Simulation summary

a film of HgIn (11$\bar{2}$0) on BP (110), lattice match 2 was studied in r2SCAN+rVV10 (remark: this method failed a lab check: work of separation), where its work of separation equals 1.41 J/m².